First-principles data

A loss peak (mostly the Si-H stretch of SiH bonded to three Si) in the infrared difference spectrum (after less before, reacting groups only, field normal to the surface, 20 cm-1 line width) of the step Si-H* + HfI4 → Si-HfI3* + HI on Si(100)-(2×1), with one H on each dimer atom (1.2 nm² cell) was studied in r2SCAN+rVV10 (remark: not checked against measurements; this method's intensities are noisy on Si and Ge, and weak ones by twofold or more; the product may have lower forms), where its infrared intensity lost (per cell, as that of one line of the same height) equals 36 km/mol.

the gas-phase reaction C6H5NH2 + Si(OCH3)(OSiH3)3 → CH3OH + Si(OSiH3)3(NHC6H5) (second reactant: a molecular model of a methoxy group; surface modeled: silica) was studied in transition-state theory with Eckart tunneling on ωB97M-V//ωB97X-D3(BJ) (remark: not checked against measurements), where its log10 of the rate constant in cm³ molecule⁻¹ s⁻¹ (100 °C, high-pressure limit) equals -36.1, its log10 of the rate constant in cm³ molecule⁻¹ s⁻¹ (200 °C, high-pressure limit) equals -32.3, its log10 of the rate constant in cm³ molecule⁻¹ s⁻¹ (300 °C, high-pressure limit) equals -29.8 and its log10 of the rate constant in cm³ molecule⁻¹ s⁻¹ (400 °C, high-pressure limit) equals -28.0.

C on O's site next to Sc on Hf's site in HfO2 (space group Pca21) (charge -1, at a 3-fold site of O, C1 symmetry, local vibrational mode: the only one) was studied in r²SCAN (remark: the structure may be metastable in r2SCAN; may lie within the host's longitudinal optical band), where its share of the mode's kinetic energy (on the defect's C) equals 0.58 and its share of the mode's kinetic energy (on an O 1.55 Å from the defect's C) equals 0.13.

Cr_Mo in molybdenite (molybdenum disulfide) (space group P63/mmc, no. 194) (chemical potentials referenced to the elemental phases) was studied in rev-vdW-DF2 with HSE06 band edges (remark: not checked against measurements), where its formation energy with Fermi level in mid gap equals 0.71 eV and its most stable charge with Fermi level in mid gap equals 0.00 e.

An H atom (of a hydroxyl; nearest O at 0.978 and 2.04 Å; its O has In at 2.19 Å (which has 5 O), In at 2.25 Å (5 O), In at 2.54 Å (6 O)) at interstitial H (charge +1; as a hydroxyl; nearest metals In at 2.6 Å, In at 2.6 Å, In at 2.6 Å, In at 3.1 Å and In at 3.5 Å) in amorphous In2O3 was studied in HSE06 on r2SCAN geometries (remark: such values missed their lab check, which had only other elements; a learned potential made the glass), where its quadrupole coupling C_Q of ²H equals 0.262 MHz and its field-gradient asymmetry η equals 0.07.

Within r2SCAN+rVV10, P_Se point defect in suspended monolayer 1T-SnSe2 (remark: not checked against measurements) is found to have a formation energy when neutral (from black P and solid Se) of 2.09 eV.

Within r2SCAN on r2SCAN+rVV10 geometries, the reaction Si-N + NH3 → Si-NH2 + H-N of one molecule with one Si-N bond in amorphous SiBCN containing 8 atomic percent hydrogen (modeled as Si28B24N54C8H10) (mean from a sample of 3 typical bonds) (remark: the same calculation in r2SCAN+rVV10 missed its lab check on reaction energies; the glass is a bond-switching model; this glass's gap and easiest reactions may be those of defects; many such bonds gave no path; at some sites the attacked bond doesn't fully break; at some sites the search may have missed a lower form) is found to have a reaction energy (from the free gas and the empty glass, negative if favourable) of 2.98 eV.

a vacant O site near the interface of the HfO2/SiO2 stack on the (001) face of Si (4.5 Å deep in amorphous HfO2 from its first interface with SiO2, interface 2, site bonded to 3 Hf) was studied in HSE06 (remark: one site in one model; one charge is only metastable; the glass itself may hold the carrier; not converged with the cell's size; a lower structure may be missing; this method missed its lab check), where its transition level above valence band of Si (+2/0) equals 1.40 eV, its transition level below conduction band of Si (+2/0) equals -0.27 eV, its transition level above valence band of amorphous SiO2 (+2/0) equals 4.90 eV, its transition level below conduction band of amorphous SiO2 (+2/0) equals 2.57 eV, its transition level above valence band of amorphous HfO2 (+2/0) equals 4.58 eV and its transition level below conduction band of amorphous HfO2 (+2/0) equals 0.97 eV.